Calculated properties

When holes in 1T-SnSe₂ is calculated with PBEsol on HSE06 bands+SOC (remark: Along at least one direction, the mobility isn't converged), the 300 K effective density of states of the band is 12 ×10¹⁹ per cm³, the S (model, 1e18 cm⁻³, 300 K) is 590 μV K⁻¹, the modelled peak thermoelectric power factor at 300 K is 14 μW/(cm K²), the high-frequency dielectric constant ε∞ is 9.80, the low-frequency dielectric constant ε(0) is 17.8 and the maximum phonon energy is 31 meV.
When electrons in 3R-MoS₂ is calculated with PBEsol on HSE06 bands+SOC (remark: The mobility isn't shown to be converged with the carriers' mesh of wavevectors; Its two meshes differ by a factor of 1.5 or more, so the mobility and what follows from it may be far off; The power factor isn't converged with the carriers' mesh of wavevectors), the 300 K effective density of states of the band is 11 ×10¹⁹ per cm³, the S (model, 1e18 cm⁻³, 300 K) is -560 μV K⁻¹, the modelled peak thermoelectric power factor at 300 K is 84 μW/(cm K²), the high-frequency dielectric constant ε∞ is 11.0 and the low-frequency dielectric constant ε(0) is 11.1.